Computed values

compound	symmetry	case	theory	remark	result
BeGePAs	I2<sub>1</sub>2<sub>1</sub>2<sub>1</sub>	Va<sub>P</sub><sup>0</sup> center, simulation box of 64 atoms	HSE06 hybrid DFT	-	theoretical gap between filled and empty levels 0.451 eV; net spin moment of the cell 1 μB; largest spin moment on one atom 0.136 μB
Ga2Al5Sb7	R3m	neutral Ga vacancy (site 2 of 2), 42-atom cell, from the pure elements	DFT (PBEsol)	doubtful	defect formation energy 2.16 eV
cubic antiperovskite Rb<sub>3</sub>AuO	-	Ar<sub>i</sub><sup>0</sup> center, simulation box of 40 atoms	DFT (PBEsol)	-	theoretical gap between filled and empty levels 0.059 eV
Si<sub>4</sub>CGe<sub>3</sub>	Pmm2	Pb<sub>Si</sub> center (site 8 of 8), x_Pb = 6.25%	GFN1-xTB (tight binding)	-	density of states within about 0.4 eV of the Fermi level 0.146 states/eV per atom
Sc3PtGa2Al3	P-62m	Mn substituting for Sc, 1 in 9	r²SCAN+rVV10	-	density of states within about 0.4 eV of the Fermi level 0.261 states/eV per atom; spin polarisation near the Fermi level 8.70 %; net spin moment of the cell 4.498 μB; largest spin moment on one atom 4.235 μB
Ni3Ge	P63/mmc	neutral Ni vacancy, 24-atom cell	HSE06 hybrid DFT	-	density of states within about 0.4 eV of the Fermi level 0.416 states/eV per atom
LaRhPdIn<sub>2</sub>	P4/nmm	(100) surface plane, 6.8 Å thin film	HSE06 hybrid DFT	-	density of states within about 0.2 eV of the Fermi level 0.502 states/eV per atom
Ge<sub>4</sub>SSe<sub>3</sub>	P2<sub>1</sub>/m	-	r²SCAN+rVV10	-	hole mass (harmonic mean over directions) 0.991 m_e; shear modulus (Hill average) 20.01 GPa; Young's modulus (Hill average) 48.68 GPa; Poisson's ratio (Hill average) 0.216
Rb2CrCl4	I4/mmm	(100) surface, 7.4 Å film	HSE06 hybrid DFT	-	ionization energy 4.88 eV
Ta4Mo3	R3m	(11-20) surface, 6.8 Å film	r2SCAN meta-GGA	-	work function 4.73 eV
LaZnPS	R-3m	-	MACE-MPA-0 (machine-learned potential)	-	lowest optical phonon at the zone centre (negative if imaginary) 59.90 cm⁻¹
RbCaF<sub>3</sub>	P4/mbm	(100) surface plane, 12.5 Å thin film	SCAN+rVV10	-	electron affinity 1.28 eV